DFT results

According to DFT-LDA, the (10-11) BaGa2Ge2 surface in P-3m1, no. 164 (10.0 Å film) has a density of states within about 0.2 eV of the Fermi level of 0.128 states/eV per atom.

According to r²SCAN, ThIrAl in P-62m, no. 189 has a density of states within about 0.2 eV of the Fermi level of 0.534 states/eV per atom.

According to r²SCAN+D3(BJ)-ATM, ZrMo2B4 in Immm, no. 71 has a density of states within about 0.2 eV of the Fermi level of 0.341 states/eV per atom.

According to GGA-PBEsol, the (110) La2H5 surface in I41/amd, no. 141 (7.8 Å film) has a density of states within about 0.2 eV of the Fermi level of 0.284 states/eV per atom.

According to GGA-PBEsol, the (110) Ba2SrMg surface in P4/mmm, no. 123 (15.3 Å film) has a density of states within about 0.2 eV of the Fermi level of 1.387 states/eV per atom.

According to TASK, a freestanding sheet of CoSeBr in Pmmn, no. 59 (2 layers) has a density of states within about 0.2 eV of the Fermi level of 0.226 states/eV per atom and a largest spin moment on one atom of 0.182 μB.

At the HSE level, the (11-20) SrPtAl2 surface in R-3m, no. 166 (10.8 Å film) (remark: doubtful) shows a density of states within about 0.2 eV of the Fermi level of 0.456 states/eV per atom.

At the GGA-PBEsol level, the (010) surface of Ba3Al4 in Immm (12.7 Å film) shows a density of states within about 0.2 eV of the Fermi level of 0.862 states/eV per atom.

At the r²SCAN level, the (101) CoPt5 surface in P4/mmm, no. 123 (10.6 Å film) shows a density of states within about 0.2 eV of the Fermi level of 1.115 states/eV per atom, a spin polarisation near the Fermi level of -18.31 % and a largest spin moment on one atom of 2.263 μB.

At the r²SCAN+rVV10 level, La3Zn2 in I4/mmm, no. 139 shows a density of states within about 0.2 eV of the Fermi level of 0.954 states/eV per atom.

According to GGA-PBEsol, the (010) Mg2Y3Au3Zn surface in Amm2, no. 38 (6.5 Å film) has a density of states within about 0.2 eV of the Fermi level of 0.965 states/eV per atom.

At the r²SCAN level, the (10-10) Pd2Bi surface in P-62m, no. 189 (20.0 Å film) shows a density of states within about 0.2 eV of the Fermi level of 0.480 states/eV per atom.

At the r²SCAN level, the (001) surface of Mg2PdAu8 in C2/m (18.6 Å film) shows a density of states within about 0.2 eV of the Fermi level of 0.293 states/eV per atom.

According to SOGGA, the (11-20) AuInSb surface in P3m1, no. 156 (8.1 Å film) has a density of states within about 0.2 eV of the Fermi level of 0.516 states/eV per atom.

According to GGA-PBEsol, the (10-11) surface of Au3Cu in P63/mmc (10.1 Å film) has a density of states within about 0.2 eV of the Fermi level of 0.293 states/eV per atom.

According to GGA-PBEsol, MgRhSb in F-43m has a density of states within about 0.2 eV of the Fermi level of 0.576 states/eV per atom, a mean Fermi velocity of 7.301 10⁵ m/s, a shear modulus (Hill average) of 37.29 GPa, a Young's modulus (Hill average) of 100.2 GPa, an elastic constant C11 of 154.8 GPa and an elastic constant C12 of 82.91 GPa.